First-principles data

W4S7Se (Pm), -2.4% (001) biaxial strain
functional: PBE+D3(BJ)
elastic strain energy: 19.98 meV per atom
⟨σ∥⟩ (tension positive): -7.708 GPa